Relaxed structures from a DFT study of interstitial O near the interface of HfO2/SiO2 on Si(001)

They can include metastable forms and reference structures, such as a clean host or a free molecule. Learned potentials proposed many of the starting structures, and made any amorphous part.

A periodic cell (H8Hf66O261Si244), relaxed in HSE06:
579
Lattice="10.8885 10.8885 0 -10.8885 10.8885 0 1.0762 -0.3654 37.9438" pbc="T T T"
O -2.561 8.11 0.213
O -8.028 13.613 0.153
O 2.862 13.613 0.159
O -2.561 18.999 0.21
Si -1.419 9.263 0.268
Si -6.851 14.736 0.284
Si 4.039 14.736 0.292
Si -1.42 20.153 0.263
Si 1.602 1.726 0.419
Si 2.011 7.05 0.376
Si -6.775 9.39 0.428
Si 4.11 9.386 0.426
Si 1.603 12.615 0.426
Si 2.014 17.942 0.373
Si -3.68 6.971 0.499
Si -3.68 17.86 0.496
Si -1.706 3.571 0.619
Si -3.377 12.682 0.581
Si 7.512 12.682 0.582
Si -1.705 14.459 0.621
Si 0.25 8.145 1.548
Si 0.25 19.035 1.543
Si -8.053 10.942 1.621
Si 2.835 10.939 1.622
Si 3.033 5.457 1.715
Si -5.248 8.192 1.747
Si 5.64 8.191 1.745
Si -2.4 10.901 1.716
Si 8.488 10.901 1.715
Si -5.212 13.668 1.659
Si 5.678 13.667 1.663
Si 3.032 16.349 1.716
Si -2.573 5.384 1.801
Si -2.573 16.273 1.799
Si 0.108 2.76 1.853
Si 0.108 13.649 1.857
Si -1.096 6.792 2.993
Si -9.355 9.533 2.993
Si 1.533 9.532 2.996
Si -3.849 9.57 3.045
Si 7.038 9.569 3.044
Si -6.613 12.267 2.976
Si 4.276 12.265 2.978
Si -1.096 17.682 2.991
Si 1.565 4.157 3.063
Si -6.542 6.799 3.122
Si 4.347 6.799 3.121
Si 1.565 15.047 3.065
Si -1.099 1.29 3.188
Si -3.959 4.107 3.156
Si -1.1 12.179 3.19
Si -3.96 14.996 3.154
Si -2.535 2.706 4.429
Si 0.218 5.487 4.434
Si -7.973 8.19 4.377
Si -2.479 8.163 4.365
Si 2.916 8.188 4.378
Si -5.254 10.915 4.378
Si 5.635 10.914 4.379
Si -7.957 13.627 4.372
Si -2.536 13.595 4.429
Si 2.932 13.627 4.372
Si 0.217 16.377 4.434
Si -2.479 19.051 4.363
Si -5.242 5.466 4.53
Si -10.627 10.834 4.489
Si 0.261 10.834 4.49
Si -5.242 16.355 4.53
Si -1.153 4.09 5.763
Si 4.254 4.081 5.794
Si -3.828 6.834 5.795
Si 1.572 6.844 5.77
Si -6.6 9.542 5.751
Si -1.148 9.496 5.787
Si 4.289 9.542 5.751
Si -9.279 12.259 5.778
Si -3.903 12.252 5.77
Si 1.61 12.259 5.778
Si 6.986 12.252 5.77
Si -1.153 14.979 5.762
Si 4.255 14.969 5.794
Si -3.827 17.723 5.794
Si 1.572 17.734 5.77
Si -1.148 20.385 5.785
Si 0.215 2.727 7.12
Si 2.913 5.472 7.124
Si -5.225 8.19 7.125
Si 5.664 8.19 7.126
Si -7.934 10.905 7.148
Si -2.522 10.885 7.101
Si 2.955 10.905 7.149
Si 8.367 10.886 7.101
Si -5.249 13.617 7.127
Si 0.216 13.616 7.119
Si 5.64 13.616 7.128
Si 2.914 16.361 7.123
Si -2.493 5.447 7.152
Si 0.21 8.157 7.154
Si -2.493 16.336 7.152
Si 0.21 19.046 7.153
Si -1.171 1.362 8.461
Si -3.888 4.082 8.483
Si 1.562 4.115 8.474
Si -6.591 6.81 8.477
Si -1.142 6.806 8.523
Si 4.297 6.81 8.477
Si -9.315 9.529 8.484
Si -3.859 9.546 8.486
Si 1.574 9.528 8.485
Si 7.03 9.548 8.485
Si -1.17 12.25 8.46
Si -6.572 12.266 8.509
Si 4.318 12.265 8.511
Si -3.888 14.97 8.482
Si 1.564 15.004 8.473
Si -1.141 17.695 8.521
Si 2.954 2.784 9.819
Si -5.238 5.446 9.847
Si 5.65 5.446 9.845
Si -7.934 8.182 9.843
Si 2.954 8.181 9.845
Si 0.17 10.868 9.812
Si 11.059 10.869 9.812
Si -2.54 13.595 9.837
Si 8.348 13.596 9.839
Si 2.956 13.674 9.819
Si 0.213 5.441 9.87
Si -2.521 8.177 9.861
Si 8.369 8.179 9.859
Si -5.191 10.911 9.853
Si 5.697 10.91 9.855
Si 0.214 16.33 9.867
Si 1.563 1.38 11.053
Si 1.565 12.268 11.051
Si -1.204 4.087 11.177
Si -3.899 6.818 11.202
Si 1.587 6.82 11.201
Si 6.991 6.819 11.197
Si -6.529 9.534 11.182
Si -1.183 9.538 11.246
Si 4.36 9.531 11.184
Si 9.706 9.539 11.246
Si -1.201 14.974 11.172
Si 1.587 17.71 11.199
Si 4.316 4.104 11.251
Si -3.86 12.245 11.269
Si 7.027 12.246 11.271
Si 4.317 14.993 11.253
Si 0.171 2.654 12.408
Si -7.917 10.977 12.38
Si 2.974 10.978 12.379
Si 0.174 13.542 12.405
Si -2.544 16.358 12.546
Si -2.548 5.468 12.555
Si 2.966 5.513 12.587
Si -5.204 8.181 12.618
Si 0.219 8.173 12.558
Si 5.686 8.174 12.619
Si -5.213 13.617 12.635
Si 5.676 13.618 12.641
Si 2.967 16.406 12.586
Si 0.22 19.063 12.557
Si -2.558 10.848 12.679
Si 8.33 10.847 12.679
Si 1.524 4.044 13.681
Si -9.218 9.607 13.715
Si 1.674 9.604 13.711
Si 1.526 14.935 13.677
Si -1.16 6.821 13.916
Si -6.611 12.206 13.911
Si -1.098 12.21 13.899
Si 4.276 12.206 13.915
Si 9.785 12.212 13.901
Si -1.158 17.71 13.911
Si -6.634 6.921 14.031
Si 4.26 6.907 14.033
Si -3.87 15.015 13.984
Si 7.014 15.014 14
Si -3.884 9.48 14.137
Si 7.004 9.478 14.134
Si 2.613 2.522 15.042
Si 0.042 5.18 15.045
Si 2.611 13.415 15.041
Si 0.045 16.071 15.042
Si 0.561 0.185 15.131
Si 0.567 11.071 15.129
Si -2.162 13.863 15.145
Si -2.165 2.968 15.161
Si -7.612 8.777 15.192
Si 3.282 8.765 15.18
Si -5.794 10.404 15.211
Si 5.094 10.399 15.209
Si 5.865 5.749 15.299
Si -5.031 5.765 15.295
Si -2.649 7.848 15.458
Si 8.239 7.844 15.451
O 1.561 1.394 15.579
O -1.052 4.083 15.641
O 1.561 12.284 15.575
O -1.05 14.974 15.634
O 7.061 6.762 15.745
O -3.828 6.766 15.754
H 0.823 5.8 16.136
H 0.825 16.688 16.136
O 3.026 3.353 16.375
O 3.01 14.251 16.375
O 0.324 10.237 16.523
O -2.739 13.103 16.467
O 8.164 13.086 16.488
O 0.307 21.129 16.523
O 2.49 8.624 16.639
H -5.517 10.828 16.613
H 5.369 10.818 16.612
O 5.169 5.346 16.712
O 5.131 16.272 16.701
O 2.488 19.54 16.656
O -1.986 8.104 16.949
O -1.987 18.983 16.941
Si 1.299 9.35 17.488
Si 1.278 20.249 17.497
Si 2.568 3.403 17.923
Si 2.562 14.292 17.927
O 6.454 14.402 17.901
O -0.865 5.937 17.995
Si -3.022 13.577 17.983
Si 7.858 13.601 17.989
O -4.443 14.352 17.96
O -0.864 16.814 17.996
O 1.055 4.011 18.061
O 1.052 14.9 18.089
Si -5.57 15.496 18.13
Si 5.307 15.517 18.107
Si -1.097 7.527 18.189
O 0.345 8.255 18.195
Si -1.106 18.403 18.185
O 0.333 19.14 18.193
O -1.679 3.495 18.462
O -8.256 12.8 18.513
O 2.63 12.799 18.507
O -1.68 14.371 18.461
O 3.812 4.207 18.61
Si -0.403 4.512 18.632
O 2.003 10.252 18.628
O 3.814 15.095 18.606
O -8.938 10.27 18.651
Si -0.412 15.393 18.651
O -3.325 12.3 18.896
O 7.494 12.376 18.95
O 5.949 5.536 19.297
O -4.95 5.552 19.28
Si 2.057 11.642 19.454
Si -8.852 11.663 19.47
O -1.84 7.793 19.635
O -1.866 18.652 19.623
O 0.533 12.088 19.823
O 0.535 1.275 19.856
O -4.215 10.051 19.97
O 6.663 10.08 19.97
O -0.193 4.731 20.206
Si -3.353 11.416 20.231
Si 7.533 11.434 20.247
O -0.228 15.611 20.229
O 9.121 11.137 20.475
O -1.78 11.12 20.552
Si -4.518 5.166 20.795
O -7.98 11.502 20.811
O 2.948 11.499 20.786
Si -4.523 16.063 20.823
Si -0.497 1.034 21.05
O -3.08 4.511 21.074
Si -0.465 11.887 21.053
O -3.092 15.391 21.119
Si -1.705 8.001 21.241
Si -1.698 18.869 21.224
Hf -4.918 8.747 21.256
Hf 5.986 8.803 21.294
O -5.644 15.049 21.445
O 5.259 15.043 21.427
O -4.532 6.636 21.496
O 6.375 6.656 21.503
O -3.917 12.159 21.545
O 7.056 12.11 21.625
O -0.553 19.844 21.63
O 3.229 5.774 21.662
O -0.579 8.962 21.717
O 3.214 16.644 21.664
Hf -1.193 4.468 21.819
O -6.769 8.211 21.837
O 4.146 8.226 21.79
O -0.859 2.414 21.896
O -0.787 13.275 21.886
Hf -1.206 15.32 21.854
O -3.076 8.54 22.032
O 7.844 8.553 22.041
O -1.599 6.569 22.053
O 1.562 7.729 22.132
O 2.841 14.038 22.134
O -1.581 17.456 22.065
O 2.784 3.185 22.155
Si 3.848 4.381 22.189
Si 3.866 15.26 22.179
O 1.523 18.582 22.166
O 0.2 0.297 22.319
Si 3.024 7.215 22.344
O 0.308 11.172 22.294
Si 2.99 18.075 22.363
O -5.489 10.208 22.539
O 5.405 10.27 22.577
Hf -7.853 11.943 22.727
Hf 3.168 11.931 22.691
O 0.367 4.83 23.144
Hf 0.745 9.248 23.145
Hf 0.681 20.129 23.134
O 0.353 15.667 23.183
Hf -3.328 6.644 23.326
O -8.306 9.96 23.251
O 2.661 9.98 23.259
Hf -3.325 17.559 23.332
Hf -4.412 11.704 23.4
Hf 6.581 11.749 23.518
O -6.124 12.797 23.506
O 4.88 12.816 23.568
O 1.548 1.856 23.736
O 3.811 4.613 23.847
O -4.432 5.017 23.827
O 1.689 12.709 23.756
O 3.836 15.492 23.836
O -4.483 15.951 23.814
Hf -0.471 1.564 23.948
O -2.05 4.878 23.944
Hf -0.31 12.401 23.943
O 3.354 7.245 24.021
O -5.028 7.618 24.042
O -2.361 11.822 23.967
O 8.392 12.892 23.994
O -2.318 13.275 23.951
O -2.088 15.824 23.97
O 3.334 18.107 24.036
O 5.869 7.647 24.057
Hf -6.485 9.2 24.125
Hf 1.818 3.859 24.174
Hf 4.448 9.239 24.168
Hf 1.854 14.739 24.204
Hf -0.474 6.048 24.722
O 0.581 7.833 24.669
O 10.625 10.631 24.727
Hf -0.479 16.946 24.73
O 0.565 18.738 24.677
O -2.165 7.446 24.773
O -0.015 10.596 24.762
O -2.163 18.373 24.787
O -4.763 10.199 24.894
O 6.253 10.173 24.89
Hf 4.996 5.961 24.985
Hf 7.489 14.513 25.022
Hf 5.03 16.814 24.991
O -7.242 11.216 25.075
O 3.752 11.192 25.129
Hf -3.492 14.637 25.085
O 0.084 3.086 25.261
O -4.314 12.691 25.338
O 0.179 13.928 25.278
O 1.362 5.494 25.458
O 6.571 12.583 25.526
O 1.364 16.391 25.458
Hf -6.385 13.083 25.636
Hf 4.53 13.075 25.706
O 2.694 3.02 25.88
O 2.734 13.929 25.924
O 5.577 14.907 25.937
Hf 2.137 7.329 26.032
O -7.192 8.78 26.029
O 3.705 8.766 26.05
O -5.387 14.934 25.966
Hf 2.148 18.219 26.023
O 6.713 6.242 26.312
O -4.195 6.292 26.328
O 3.731 6.056 26.52
O -2.231 9.764 26.453
O 8.615 9.786 26.537
O 3.745 16.923 26.51
O -1.103 6.018 26.605
O -1.122 16.892 26.604
Hf -3.994 10.664 26.678
Hf -2.572 7.588 26.775
Hf 8.299 7.599 26.782
Hf -0.326 10.441 26.788
Hf 10.534 10.45 26.791
Hf 6.839 10.669 26.757
O 1.455 0.79 26.876
O -2.909 3.774 26.917
O 1.3 9.128 26.91
Hf -7.862 10.494 26.915
O 1.495 11.677 26.921
O 1.282 20.03 26.88
O -0.963 1.474 27.049
Hf 3.042 10.471 26.955
O -0.952 12.349 27.04
O -2.945 14.674 26.963
Hf 0.93 2.729 27.155
Hf 0.955 13.61 27.185
O -6.187 11.85 27.302
O 4.703 11.823 27.376
O 6.5 8.844 27.557
O -4.342 8.893 27.551
Hf -4.376 4.945 27.901
O -0.914 7.949 28.031
Hf -4.397 15.846 27.953
O -0.911 18.826 28.015
O 1.902 6.891 28.076
O -3.641 12.062 28.11
O 1.942 17.805 28.074
O -0.504 3.934 28.204
O 7.263 12.05 28.187
O -0.509 14.814 28.199
O 2.237 3.795 28.317
O 2.239 14.699 28.343
Hf -2.018 13.398 28.373
Hf 8.873 13.408 28.388
Hf 3.368 5.479 28.503
O -2.858 6.191 28.547
O -5.994 14.624 28.534
O 4.909 14.613 28.493
Hf 3.389 16.378 28.506
O -2.871 17.092 28.567
Hf -0.938 16.759 28.749
Hf -0.925 5.876 28.752
O -5.668 6.448 28.835
O 5.201 6.443 28.852
O -8.111 9.725 28.884
O 2.791 9.708 28.914
O -0.255 10.341 28.872
O 10.616 10.338 28.87
Hf 0.83 8.522 28.996
Hf 0.831 19.413 28.979
Hf -5.301 12.783 29.179
Hf 5.596 12.797 29.204
O 0.909 1.887 29.367
Hf -5.11 8.385 29.377
Hf 5.77 8.374 29.401
O 0.915 12.781 29.385
O -3.597 14.354 29.42
O 7.298 14.373 29.417
O -5.486 10.526 29.636
O 5.412 10.511 29.662
O -7.169 12.412 29.878
O 3.731 12.417 29.909
O 0.168 6.95 30.128
O 0.172 17.835 30.11
Hf 2.35 2.986 30.202
Hf 2.358 13.878 30.219
O -1.641 12.753 30.259
O 9.26 12.769 30.274
O 2.866 5.127 30.38
O -3.512 8.245 30.376
O 7.381 8.243 30.381
O 2.907 16.014 30.39
Hf -7.28 10.392 30.527
Hf 3.623 10.392 30.552
Hf 0.001 11.384 30.59
Hf 10.886 11.386 30.584
O -1.341 4.651 30.768
O -1.345 15.535 30.767
O -6.448 8.52 30.9
O 4.437 8.513 30.926
O 0.888 9.37 30.9
O 0.897 20.258 30.884
O -5.033 13.37 31.241
O 5.856 13.394 31.253
Hf -2.965 14.129 31.401
Hf 7.928 14.14 31.408
O 1.942 0.857 31.601
O 1.944 11.743 31.616
O 1.069 3.689 31.68
O 1.07 14.593 31.679
Si -3.174 8.424 31.944
Si 7.718 8.42 31.949
O 3.522 3.403 32.049
Si -0.3 4.499 31.982
Si -0.303 15.395 31.983
O -3.811 4.932 32.099
O 3.513 14.289 32.075
O -3.819 15.811 32.091
Hf 0.276 18.764 32.143
O -1.718 7.857 32.2
Hf 0.271 7.87 32.152
O -1.711 18.745 32.197
O 2.406 7.222 32.266
O -3.418 9.966 32.333
O 7.47 9.961 32.341
O -1.006 11.003 32.288
O 9.881 10.997 32.282
O 2.409 18.117 32.255
Hf 2.522 5.195 32.467
Si -6.058 13.487 32.506
Si 4.83 13.492 32.52
Hf 2.523 16.092 32.467
O 0.36 5.818 32.624
O -3.068 12.608 32.649
O 7.819 12.606 32.643
O 0.357 16.716 32.62
O -7.686 9.848 32.698
O 3.207 9.848 32.717
O -4.376 7.601 32.759
O 6.521 7.593 32.764
Si -2.473 11.148 32.939
Si 8.416 11.148 32.937
O -6.649 12.013 32.871
O 4.246 12.011 32.877
O 4.739 5.963 32.959
Hf -6.822 7.97 32.957
Hf 4.062 7.963 32.974
Si -8.156 11.369 32.993
Si 2.736 11.369 33.006
O 4.738 16.855 32.955
O -1.106 3.598 33.097
Si 6.388 5.946 33.102
Si -4.503 5.954 33.104
O -1.099 14.489 33.1
O -5.461 14.19 33.85
O 0.294 8.719 33.943
O 5.431 14.194 33.861
O 0.297 19.609 33.936
O 1.914 0.789 34.312
O 1.919 11.677 34.325
O 2.445 5.219 34.427
O 2.447 16.116 34.426
O -3.699 5.855 34.519
O -3.691 16.73 34.513
O -2.618 10.963 34.561
O 8.274 10.967 34.56
Si -0.898 3.442 34.755
O 3.422 7.632 34.83
Si -0.893 14.33 34.757
O 3.427 18.53 34.816
O 0.625 2.886 35.104
O 0.629 13.776 35.108
O 3.488 2.523 35.339
O -1.259 4.912 35.306
O -1.625 7.463 35.261
O -2.084 13.395 35.277
O 3.49 13.414 35.347
O 8.8 13.399 35.278
O -1.253 15.798 35.312
O -1.621 18.348 35.255
Si 2.449 6.468 35.447
Si -0.133 8.139 35.375
Si -5.777 13.674 35.378
Si 5.114 13.675 35.388
Si 2.457 17.368 35.442
Si -0.131 19.031 35.369
Si 1.957 1.949 35.455
Si -2.405 6.064 35.489
O -4.681 12.46 35.522
O 6.207 12.458 35.528
Si 1.959 12.84 35.464
Si -2.4 16.949 35.486
Si -3.07 12.136 35.572
Si 7.819 12.136 35.574
O 0.943 6.992 35.736
O 0.951 17.89 35.734
O -0.083 9.217 36.619
O -5.455 14.677 36.625
O 5.438 14.677 36.633
O -0.087 20.109 36.613
O 1.875 1.249 36.913
O 2.87 5.902 36.912
O 1.875 12.14 36.921
O 2.88 16.801 36.905
O -3.029 6.002 36.985
O -3.029 16.893 36.981
O -2.74 11.682 37.076
O 8.151 11.681 37.076
H -0.154 3.631 37.233
H -5.053 9.597 37.161
H 5.83 9.593 37.158
H -0.15 14.517 37.234
O -6.785 7.897 37.901
O 4.1 7.891 37.9
